Calculated properties

Formula & Symmetry & System & Functional & Density of states within about 0.4 eV of the Fermi level [states/eV per atom] \\
\hline
Ti$_8$AgPdZn$_2$ & I4/mmm, #139 & -0.5% strain applied along the [001] axis & HSE & 0.429 \\